Calculated properties

Calculations on interstitial H in amorphous InGaZnO4 of low density (5.53 g/cm³) with HSE06 + transition-state theory with r²SCAN prefactors (remark: a learned potential made the glass; the activation energy is too high, to judge by measurements) yield a standard deviation over samples of the activation energy of the defect's diffusivity (charge +1, 100 to 400 °C) of 0.11 eV.
With ωB97M-V/SMD//B3LYP-D4, we obtain for the aqueous cleavage of the Si-O bond of Si(OH)2F-OSiH3 (a cluster model of SiO2) by HF2⁻ (3 further explicit waters, etchant at 1 mol/L, associative path) (remark: this method missed its lab check) a Gibbs energy barrier at 25 °C (largest rise from the reactants or any minimum reached first) of 36.9 kJ/mol, a log10 of the Eyring rate per bond in s⁻¹ (25 °C, 1 mol/L of etchant) of 6.3 and a log10 of the second-order Eyring rate constant per bond in L mol⁻¹ s⁻¹ (25 °C, dilute limit) of 6.3.